According to DFT (PBE), a free-standing 2D crystal of lead bromide iodide (PbIBr) (remark: doubtful: the cell and its end members may not have kept one structure) has an E_mix (reference: PbI2 and PbBr2 sheets of the same type) of 0.006 meV per atom.